According to DFT (r2SCAN), TaHf7Mg16O32(001) surface in C2/m has a surface energy per unit area of 0.82 J m⁻².
According to DFT (r2SCAN), In7FeMg8F40(31-1) surface in C2 (remark: may be polar) has a surface energy per unit area of 0.68 J m⁻².
At the DFT (r2SCAN) level, Cu4MgCa(311) surface in F-43m shows a surface energy per unit area of 1.11 J m⁻².
At the DFT (r2SCAN) level, PtMgSm(21-30) surface in P-62m shows a surface energy per unit area of 1.14 J m⁻².
At the DFT (r2SCAN) level, the (11-20) surface of Li2GeF6 in P321 shows a surface energy per unit area of 0.34 J m⁻².
At the DFT (r2SCAN) level, GaCo5Mn4(101) surface in P4/mmm shows a surface energy per unit area of 2.17 J m⁻².
At the DFT (r2SCAN) level, pyrite-type CdS2(100) surface in Pa-3 shows a surface energy per unit area of 0.34 J m⁻².
According to DFT (r2SCAN), Nb2Si(101) surface in I4/mcm has a surface energy per unit area of 2.50 J m⁻².